Calculated properties

compound  symmetry  case  method  remark  magnetic moment [Bohr magnetons per atom]
MnCaP2O7  P-1, No. 2  -  r2SCAN  -  0.46
HfNbV2O8  P2  spins ferromagnetic  PBE  -  0.25
NbVO4  Pmma, No. 51  collinear AFM, moments changing sign from one (010) plane to the next  HSE06  -  0.00
Mn3Li3SbO8  C2/m, No. 12  (001) biaxial strain, ε = +3.6%  LAK  -  0.20
Ni3Co3FePt  P4mm, No. 99  -  PBEsol  -  1.27
CoCu4  R-3m  -  MS2  -  0.36
LiSr5V4O15  R-3m  -  r2SCAN  -  0.04
NiIn2F4  I4/mmm, No. 139  -  HSE06  not the ground state  0.29
NiPtCo  P3m1, No. 156  -  r2SCAN  -  0.96
CrTiCa2O6  P4/mmm, No. 123  -  SCAN  -  0.20
MnNa2Cl4  Pbam, No. 55  -  PBE  -  0.71
Mn3Ni9Ga4  P4/mmm  +1.6% biaxial strain in the (001) plane, other dimensions held  PBE  -  0.86